Simulation summary

Q: What does PBEsol give for rutile SnO2 [P42/mnm]?
A: The bulk elastic modulus is 190 GPa.
In the lab, it shows a bulk modulus of 212.3 GPa (adiabatic).